Q: What does r²SCAN on HSE06 geometries give for gold at the aluminum position (Au(Al)) in AlN (aluminium nitride) (charge +2, spin 1, about C3v symmetry, nucleus: N with 3 Al at 1.89 to 1.92 Å and 1 Au at 2.09 Å, with the most spin, mean of 3 alike)?
A: The quadrupole coupling eQVzz/h of ¹⁴N is 4.76 MHz and the net spin on the atom (in its Voronoi cell) is 0.388 electrons.

Q: What does r2SCAN meta-GGA give for ruthenium at the aluminum position (Ru(Al)) in Al8SbAs7 (space group F-43m) (site 16e of an ordered alloy, neighbours 3×As and 1×Sb, ⟨d⟩ = 2.49 Å)?
A: The distance from the Ru atom to its nearest neighbour, As (charge +1) is 2.40 Å, the displacement of the Ru atom from the lattice site (charge +1) is 0.05 Å, the distance from the Ru atom to its nearest neighbour, As (charge 0) is 2.40 Å and the displacement of the Ru atom from the lattice site (charge 0) is 0.10 Å.

Task: estimate the DFT (PBEsol) result for Zn/W co-substituted Pca2₁ Hf0.5Zr0.5O2 (Zn on 3.12% of cation sites, W on 3.12% of cation sites) (cell relaxed to zero stress, single Hf15Zr15ZnWO64 SQS, all units switched together through Pbcm, oxygen penetrating the cation planes) (remark: not checked against measurements).
Answer: switching barrier 147.5 meV per formula unit, energy of the reversed state relative to the start, with the dopants left in place 0.2 meV per formula unit and spontaneous polarization (half the charge switched along c) 68.4 μC/cm²

Q: What does LAK on r²SCAN geometries give for an O atom (bonded to 3 Ga; 3.91 Å from the defect) at interstitial H (charge -1; as a hydroxyl; nearest metals Ga at 2.3 Å, Ga at 2.5 Å, In at 2.5 Å, Ga at 2.9 Å and In at 3.0 Å) in amorphous In-Ga oxide (In:Ga = 1:2) (remark: such values missed their lab check; a learned potential made the glass; metals trap two of the electrons, and in HSE06 such forms are almost never as stable as charge +1; includes a lasting rearrangement of the glass)?
A: The quadrupole coupling C_Q of ¹⁷O is 5.52 MHz.

Task: estimate the r²SCAN-D4//ωB97X-D3(BJ) result for the pre-reaction complex of the gas-phase protolysis ZrF4 + (CH3)3CNH2 → Zr((CH3)3CNH)F3 + HF (S = 0) (remark: not checked against measurements).
Answer: enthalpy at 298 K relative to the separated reactants -102.2 kJ/mol

Q: What does r²SCAN-D4//ωB97X-D3(BJ) give for the protolysis MoO2Cl2 + CH3C(O)OH → MoO2(CH3C(O)O)Cl + HCl (gas phase) (remark: the same calculation in ωB97M-V missed its lab check on activation energies)?
A: The activation enthalpy at 298 K (from separated reactants, singlet path) is 10.5 kJ/mol.

Task: estimate the LAK on r²SCAN geometries result for a Zn atom (bonded to 4 O; 3.41 Å from the defect) at an O vacancy holding two H (charge 0; as two H on metals; the missing O was bonded to 1 In and 3 Zn; nearest metals Zn at 1.9 Å, Zn at 2.0 Å, In at 2.1 Å, Zn at 2.7 Å and Zn at 2.9 Å) in amorphous InZnO_x (In/Zn = 1/2) (remark: such values missed their lab check; a learned potential made the glass).
Answer: quadrupole coupling C_Q of ⁶⁷Zn 20.3 MHz

Task: estimate the r²SCAN+rVV10 result for a free-standing 6-cation-layer (0001) slab of hexagonal P-3m1 La2O3 (bare (2×2) cell, 1 Al_La per 53 Å², dopants in the outermost cation layer, indexed on a 3.9 × 3.9 × 6.1 Å cell) (remark: not checked against measurements; includes a lasting rearrangement of the host).
Answer: solution energy (taking up corundum and giving off hexagonal La2O3) 1.219 eV per Al and change on doping in the vacuum-level step (face near the dopants minus far face) -1.37 eV

Q: What does r²SCAN+rVV10 give for the reaction Al-O + HCl → Al-Cl + H-O of one molecule with one Al-O bond in amorphous HfAl2O5 (mean over 3 typical bonds) (remark: this method missed its lab check on reaction energies; a learned potential made the glass; the search is unsure in glasses with a metal; many such bonds gave no path; at some sites the attacked bond doesn't fully break; at some sites it includes a lasting rearrangement of the glass)?
A: The reaction energy (from the free gas and the empty glass, negative if favourable) is 1.92 eV.

Q: What does rev-vdW-DF2 on r²SCAN+rVV10 geometries give for one N2 molecule in amorphous Nb2O5 (at one cell's lowest site, centred 2.77 Å from the nearest atom of the undisturbed glass, closest contact N to O 2.78 Å) (remark: not checked against measurements; a learned potential made the glass)?
A: The solution energy (from the free gas, negative if bound) is -0.16 eV.

Q: What does r2SCAN meta-GGA give for an O atom (bonded to 1 Ga and 2 Zn at 1.85 to 1.93 Å) in amorphous GaZnO_x (Ga/Zn = 1/1) (undefected host, quenched structure no. 3) (remark: such values missed their lab check; a learned potential made the glass)?
A: The quadrupole coupling C_Q of ¹⁷O is 4.85 MHz and the field-gradient asymmetry η is 0.60.

Q: What does rev-vdW-DF2 give for AlH(iPr-amd) adsorbed on Al-terminated Ni2Al3(10-11) (iPr-amd: N,N'-diisopropylacetamidinate) (remark: this method missed its lab check)?
A: The formation energy (against Al(s), CH4(g), NH3(g) and H2(g)) is 4.01 eV.

Q: What does HSE06 hybrid DFT give for Sn on Ge's site next to interstitial F in diamond-cubic Ge (space group Fd-3m) (at the measured lattice, charge +1, C1 but nearly Cs symmetry, local vibrational mode: the 2nd highest of 2)?
A: The harmonic wavenumber (64-site cell, one k-point) is 313 cm-1.

Task: estimate the HSE06 hybrid DFT result for a hydrogen interstitial next to calcium at the hafnium position (H(i)–Ca(Hf)) in monoclinic hafnium dioxide (overall spin moment 1 μB when the defect charge is +2, 0 μB when it is +1) (remark: the same atoms are lower as another defect).
Answer: mass-weighted displacement ΔQ between the charge states (+2/+1) 3.28 amu^½ Å and largest displacement of an atom between the charge states (+2/+1) 0.14 Å

Task: estimate the HSE06-D3(BJ)//r²SCAN+rVV10 result for the etch step *In + *OH + HF(g) → *In-F + H2O(g) (HF turning OH into H2O) on hydroxylated bixbyite In2O3(111) with 3.4 OH per nm² in bridging sites (simulation cell of 1.78 nm²) (remark: not checked against measurements).
Answer: adsorption energy before reaction (negative if bound) -0.97 eV, reaction energy (from the separated reactants to the separated products) -0.38 eV, reaction energy (from the separated reactants to the separated products, at the best site found) -0.38 eV and reaction energy (from the separated reactants to the adsorbed products, before desorption) -1.24 eV

Task: estimate the r2SCAN meta-GGA result for chromium diffusing by the vacancy mechanism in NiAl (nickel monoaluminide) (space group Pm-3m) (on the Al sublattice, in a pair with one Al vacancy) (remark: in the lowest pair an atom of Ni has filled the Al vacancy and left its own site empty).
Answer: Bader charge of Cr (in the lowest state) 0.62 e, magnetic moment of Cr (in the lowest state) 3.19 μB, relaxation volume (in the lowest state) -5.2 Å³, shortest Cr-Ni distance (in the lowest state) 2.52 Å and shortest Cr-Al distance (in the lowest state) 2.74 Å

Task: estimate the r²SCAN+rVV10//rev-vdW-DF2 result for H loss from adsorbed Si3H8 to give SiH3SiHSiH3* and H* on the Ni/Si termination of NiSi(111) after preadsorption of 1.7 CH2CHCH2/nm² (in-plane cell area 1.16 nm²) (remark: the same calculation in rev-vdW-DF2 missed its lab check on clean surfaces' barriers; getting through the layer probably has a higher barrier; the top lies below the separated reactants or products).
Answer: activation barrier from the adsorbed reactant -0.05 eV, reverse activation barrier from the separately adsorbed products 1.46 eV and energy of the transition state relative to the gas-phase reactant -0.66 eV

Q: What does binary-encounter-Bethe (BEB) theory on G0W0 levels//ωB97X-D3(BJ) give for gaseous TiCl3(OSiH3) (name: trichloro(siloxo)titanium) (remark: not checked against measurements)?
A: The total electron-impact ionization cross section at 100 eV is 18.4 Å², the total electron-impact ionization cross section at 200 eV is 14.4 Å², the total electron-impact ionization cross section at 500 eV is 8.41 Å² and the total electron-impact ionization cross section at 1000 eV is 5.08 Å².

Q: What does optB88-vdW//rev-vdW-DF2 give for the reaction Ru(dmbd)(CO)3(g) + 2 HCHO(g) → Ru(s) + 3 C2H2(g) + 5 CO(g) + 4 H2(g) (dmbd: 2,3-dimethylbutadiene) (remark: this method missed its lab check, putting depositions too far uphill)?
A: The electronic reaction energy is 11.06 eV, the reaction free energy with each gas at 1 bar (200 °C) is 3.78 eV, the reaction free energy with each gas at 1 bar (300 °C) is 2.51 eV and the reaction free energy with each gas at 1 bar (400 °C) is 1.24 eV.

Q: What does optB88-vdW//rev-vdW-DF2 give for Ir(cyclo[CH2CHCHCHCHCH])(MeCp) adsorbed on Ir(100) (remark: the same calculation in rev-vdW-DF2 missed its lab check; a bond is so stretched that an adsorbate may be little more than its pieces; an adsorbate's ring lies on the surface, and has nearly left its metal)?
A: The formation energy (against Ir(s), CH4(g) and H2(g)) is 8.58 eV.

Task: estimate the r²SCAN with HSE06 band edges + a polaron self-interaction correction result for gadolinium at the silicon position (Gd(Si)) in hafnon (hafnium orthosilicate) (remark: a charge may not be stable; such peaks were too low in GaN; this method missed its lab check on levels).
Answer: emission peak if radiative (electron capture at charge 0) 3.47 eV

Q: What does DLPNO-CCSD(T)/CBS//B3LYP-D4 plus ωB97M-V/SMD solvation give for the aqueous cleavage of the Si-Si bond of Si(SiH3)(OH)2-SiH3 (a cluster model of silicon) by HF (1 further explicit water, etchant at 1 mol/L, associative path) (remark: this method missed its lab check)?
A: The Gibbs energy of the reactant complex relative to the separated reactants (25 °C) is 24.1 kJ/mol, the Gibbs energy of the first transition state relative to the separated reactants (Si-F forms and 2 H transfers, 25 °C) is 85.5 kJ/mol, the Gibbs energy of the intermediate relative to the separated reactants (adduct, 25 °C) is 59.3 kJ/mol, the Gibbs energy of the second transition state relative to the separated reactants (Si-Si breaks and H transfer, 25 °C) is 101.5 kJ/mol and the Gibbs energy of the product complex relative to the separated reactants (25 °C) is -113.2 kJ/mol.

Q: What does r²SCAN+rVV10 give for aniline adsorbed on α-quartz SiO2(10-10) with 7.6 vicinal silanols per nm² (non-dissociative adsorption, θ = 0.76 nm⁻²)?
A: The net Bader charge on the adsorbate is 0.10 e and the vacuum level shift on adsorption is -0.58 eV.

Task: estimate the r2SCAN meta-GGA result for the bound S–vacancy pair, with the vacancy on the Ir site, in IrSi (iridium monosilicide) (space group Pnma) (sulfur with 4 Si and 1 Ir in its coordination shell) (remark: not checked against measurements).
Answer: binding energy of interstitial S to the vacancy (positive if they attract, without zero-point energy) 2.27 eV and binding energy of interstitial S to the vacancy (positive if they attract, with zero-point energy) 2.30 eV